Simulation summary

We ran HISS on vacant O site near the boundary between non-crystalline SiO2 and non-crystalline InGaZnO4 (model 2) (2.1 Å into the amorphous InGaZnO4 from interface 2) (remark: one site in one model; one charge is only metastable; a lower structure may be missing; the same calculation in HSE06 missed its lab check) and found that its transition level above valence band of amorphous InGaZnO4 (+2/+1) is 5.13 eV.
When a Ga vacancy near the interface of amorphous Al2O3 on amorphous InGaZnO4 (0.4 Å into the amorphous InGaZnO4 from interface 1) is calculated with TASK (remark: one site in one model; a metastable level in HSE06; the glass itself may hold the carrier; includes a wider rearrangement of the stack; the same calculation in HSE06 missed its lab check), the transition level above valence band of amorphous InGaZnO4 (+1/0) is 1.89 eV, the transition level above valence band of amorphous InGaZnO4 (0/-1) is 0.85 eV and the transition level above valence band of amorphous InGaZnO4 (-1/-2) is 0.88 eV.